{"formula": "monoclinic Ga₂O₃", "case": "Li–Li defect pair (Li_Ga–Li_Ga), charge 0, on the Ga site with 4 O at 1.84 to 1.87 Å, atom: Li with 4 O at 1.85 to 2.05 Å, part of the defect", "xc": "r2SCAN ΔSCF", "remark": "such values missed their lab check, which had only other elements", "Li 1s core-level binding energy shift relative to substitutional Li on the Ga site in charge state -2 [eV]": 1.22, "initial-state component of the Li 1s XPS chemical shift, referenced to lithium substituting for gallium in the -2 charge state [eV]": 1.27, "core-hole screening contribution to the Li 1s binding-energy shift with respect to substitutional Li_Ga with charge -2 [eV]": -0.05}
{"formula": "AlN", "case": "B–Li defect pair (B_Al–Li_Al), charge -2, atom: Li with 4 N at 2.01 to 2.12 Å, part of the defect", "xc": "HSE06 ΔSCF on r2SCAN geometries", "remark": "such values missed their lab check, which had only other elements", "Li 1s core-level binding energy shift relative to substitutional Li on the Al site in charge state -2 [eV]": 0.20}